DFT results

LiZnSBr in P3m1, on the lattice of LiCdSBr | PBEsol | softest optical mode frequency at q = 0 (negative if unstable): 55.36 cm⁻¹